Computed values

1. LaPdSi3 (space group I4mm), element: Pd: r2SCAN, with a core hole mean Pd 3d5/2 core-level binding energy from core-hole calculations 337.64 eV, site-to-site spread in Pd 3d5/2 binding energy (max − min) 0.00 eV
2. AlCr3Si5 (space group C2): r2SCAN average volume per atom 11.9 Å3/atom
3. CsH2N (space group P2_1/m): HSE06 calculated energy band gap 3.43 eV
4. LiMnP (space group P4/nmm): r2SCAN+rVV10 hole effective mass in the heaviest direction 18.59 m₀, vertical energy spacing from the valence band edge to the next band below 0.00 eV, minimum interband spacing to the next-higher band over near-edge electron states 0.00 eV, minimum VB1–VB2 splitting over states near the VBM 0.00 eV
5. BPS4 (space group I222): HSE06+D3 magnetic moment per atom 0.00 μB/atom
6. InSbF6 (space group R-3): r2SCAN magnetic moment per atom 0.00 μB/atom
7. Cl6SnTl2 (space group Fm-3m), temperature: 600, doping: 21: r2SCAN doping-optimised n-type power factor along the most favourable axis at 600 K for a 10 fs scattering time 7.3 μW/(cm K²), hole conductivity effective mass at p = 10²¹ cm⁻³ and 600 K 1.96 m₀, Fermi surface complexity factor at a hole concentration of 10²¹ cm⁻³ and 600 K 4.7, peak thermoelectric power factor (PF) for holes along the most favourable axis at 600 K with a constant relaxation time of 10 fs 67.0 μW/(cm K²)
8. CsO2Tl (space group I4/mcm): r2SCAN density 6.54 g cm⁻³
9. LiCu2Al (space group Fm-3m): r2SCAN rms Fermi velocity 11.76 10⁵ m/s
10. PtRe3 (space group P6_3/mmc): PBEsol bulk resistivity at room temperature 10.4 μΩ cm
11. LuSc(BO3)2 (space group P21/c): r2SCAN, averaged at 300 K ⟨m_h*⟩ 1.92 m₀
12. BiISe (space group Pmmn): r2SCAN+rVV10 with independent particles and r2SCAN+rVV10's gap, where absorption reaches 1 per μm absorption onset (α = 1 μm⁻¹) 1.07 eV
13. BaCd2P2 (space group P-3m1): r2SCAN r2SCAN electronic dielectric constant 10.15
14. C3CaSSr2 (space group P2_1), spin-paired calculation: r2SCAN density 3.41 g cm⁻³
15. YAH (AlO3Y): r2SCAN enthalpy of formation -3.52 eV atom⁻¹ [measured: AlO3Y (perovskite, Pnma): formation enthalpy = -1813.4 kJ/mol, or -3.7589 eV/atom (298 K)]
16. Ni2Zn3 (space group P4/m): r2SCAN r2SCAN square-wire resistivity ρ (w = 8 nm, T = 300 K) 12.3 μΩ cm